DFT results

HSE06 ΔSCF on r2SCAN geometries gives substitutional N on the S site in 2H-molybdenum disulphide (space group #194) (2H polytype, at the measured lattice, charge -1, atom: Mo with 1 N at 2.02 Å and 5 S at 2.41 to 2.42 Å, 2.0 Å from the defect) (remark: such values missed their lab check, which had only other elements) a core-level Mo 3d binding-energy shift (relative to the perfect crystal) of -0.38 eV.